Simulation summary

formula, symmetry, system, method, remark, result
orthorhombic Zr2HgN, #63, -, optB88-vdW, -, density of states N(E) averaged over approximately EF ± 0.2 eV 0.544 states/eV per atom
tetragonal Ti3MoCu2, #123, -, r2SCAN+rVV10, -, density of states N(E) averaged over approximately EF ± 0.2 eV 1.135 states/eV per atom
rhombohedral PdAu2Sn4, #166, +1% uniaxial strain along [0001], DFT-PBEsol, -, density of states N(E) averaged over approximately EF ± 0.2 eV 0.420 states/eV per atom; ΔE vs. the undeformed cell 0.452 meV per atom; uniaxial stress (tension positive) 0.655 GPa
Sc3MgO, Pm-3m, on the lattice of Sc3ZnO, r2SCAN+rVV10, -, density of states N(E) averaged over approximately EF ± 0.2 eV 0.448 states/eV per atom; polarization-averaged intraband plasma energy 3.081 eV; (ρλ)_avg over directions 19.09 10⁻¹⁶ Ω m²
hexagonal InSnSb, #186, -, OFR2, doubtful, density of states N(E) averaged over approximately EF ± 0.2 eV 0.410 states/eV per atom
orthorhombic Cu2Si, #71, -, rVV10, -, density of states N(E) averaged over approximately EF ± 0.2 eV 0.281 states/eV per atom; mean carrier speed at the Fermi energy 8.816 10⁵ m/s
ScMo2Si2, P4/mbm, on the lattice of ScNb2Si2, hybrid DFT (HSE06), -, density of states N(E) averaged over approximately EF ± 0.2 eV 0.514 states/eV per atom
CaAuSi3, I4mm, on the lattice of CaCuSi3, hybrid DFT (HSE06), -, density of states N(E) averaged over approximately EF ± 0.2 eV 0.191 states/eV per atom
hexagonal Mg3Y3AgSi2, #189, -, DFT (LDA), -, density of states N(E) averaged over approximately EF ± 0.2 eV 0.350 states/eV per atom
monoclinic Ta2V2CN3, #6, -, DFT-PBEsol, -, density of states N(E) averaged over approximately EF ± 0.2 eV 0.510 states/eV per atom; G_Hill 219.5 GPa; polycrystalline Young's modulus (Hill) 541.3 GPa; Poisson's ratio (Hill) 0.233; longitudinal sound speed in the polycrystalline material 7.553 km/s; polycrystalline transverse sound velocity 4.456 km/s
NbPd2, Immm, at 2 GPa, DFT-PBEsol, -, density of states N(E) averaged over approximately EF ± 0.2 eV 0.602 states/eV per atom; mean carrier speed at the Fermi energy 5.646 10⁵ m/s
tetragonal PtAg3, #123, -, DFT-PBEsol, -, "density of states N(E) averaged over approximately EF ± 0.2 eV 0.386 states/eV per atom; mean carrier speed at the Fermi energy 8.233 10⁵ m/s; polarization-averaged intraband plasma energy 7.167 eV; ħω_p,ab 7.495 eV; Drude ħω_p (c-axis component) 6.459 eV; (ρλ)_avg over directions 9.075 10⁻¹⁶ Ω m²"
orthorhombic BaAuZn2Ga, #44, -, optB88-vdW, -, density of states N(E) averaged over approximately EF ± 0.2 eV 0.545 states/eV per atom
C11b Ti2Pd, -, -2.25% uniaxial strain along [100], rev-vdW-DF2, -, density of states N(E) averaged over approximately EF ± 0.2 eV 0.688 states/eV per atom; mean carrier speed at the Fermi energy 3.831 10⁵ m/s; ΔE vs. the undeformed cell 4.121 meV per atom; uniaxial stress (tension positive) -3.228 GPa
monoclinic Sn2Si3C3, #6, on the lattice of Ge2Si3C3, DFT (LDA), -, density of states N(E) averaged over approximately EF ± 0.2 eV 0.185 states/eV per atom
tetragonal YPd2P2, #123, -, hybrid DFT (HSE06), -, density of states N(E) averaged over approximately EF ± 0.2 eV 0.341 states/eV per atom
hexagonal SrAgSn, #194, -, r2SCAN+SOC, doubtful: it relaxed to a cell whose proportions differ from the given one's by over 8%, density of states N(E) averaged over approximately EF ± 0.2 eV 0.841 states/eV per atom
monoclinic YVOSe2, #12, at 10 GPa, DFT (LDA), -, density of states N(E) averaged over approximately EF ± 0.2 eV 0.792 states/eV per atom; spin polarisation near the Fermi level 88.33 %; maximum site-projected spin moment 1.717 μ_B
orthorhombic Ni2CuAl3, #65, at 5 GPa, DFT-PBEsol, -, density of states N(E) averaged over approximately EF ± 0.2 eV 0.264 states/eV per atom
hexagonal tungsten (W), #191, -, MS2, -, density of states N(E) averaged over approximately EF ± 0.2 eV 1.277 states/eV per atom; mean carrier speed at the Fermi energy 3.781 10⁵ m/s
trigonal WCdInF6, #149, -, MS-PBEl, doubtful: it relaxed to a cell whose proportions differ from the given one's by over 8%, density of states N(E) averaged over approximately EF ± 0.2 eV 1.629 states/eV per atom
orthorhombic Ca2BiSb2, #71, "+2.4% biaxial strain in the (100) plane, other dimensions held", DFT-PBEsol, -, density of states N(E) averaged over approximately EF ± 0.2 eV 0.439 states/eV per atom; ΔE vs. the undeformed cell 9.840 meV per atom; mean in-plane stress (negative in compression) 2.093 GPa
ZnRh2Pt, I4/mmm, -, DFT-PBEsol, "doubtful: the average over energy may be far from the value at the Fermi level itself, and can even change the other way", density of states N(E) averaged over approximately EF ± 0.2 eV 1.050 states/eV per atom
ScHfCuZn, P4mm, -, DFT-PBEsol, -, density of states N(E) averaged over approximately EF ± 0.2 eV 1.103 states/eV per atom; G_Hill 37.48 GPa; polycrystalline Young's modulus (Hill) 100.7 GPa; elastic constant C11 132.6 GPa; elastic constant C12 87.79 GPa; elastic constant C13 97.10 GPa